O interstitial (O_i) near the interface, o-HfO₂(100) on a-SiO₂, 5.6 Å into the orthorhombic HfO2 from interface 2, bonded to 3 Hf + 1 O at charge 0, bonded to 3 Hf at charge -2; HSE06 (remark: one site in one model); net spin moment (charge state -2): 0.00 μB; length of the O atom's shortest bond, to Hf (charge state -2): 2.062 Å; intrinsic atomic orbital (IAO) charge of the O atom (charge state -2): -0.75 e
interstitial H near the interfaces of Hf₀.₅Zr₀.₅O₂ over SiO₂ on Si(001), d = 0.7 Å into a-SiO₂ from the first SiO₂/Hf₀.₅Zr₀.₅O₂ interface (interface 2), 1×O in the +1 state, 1×Si in the -1 state; HSE06 (remark: one site in one model; its depth differs with its charge); net spin moment (charge state -1): 0.00 μB; length of the H atom's shortest bond, to Si (charge state -1): 1.466 Å; intrinsic atomic orbital (IAO) charge of the H atom (charge state -1): -0.20 e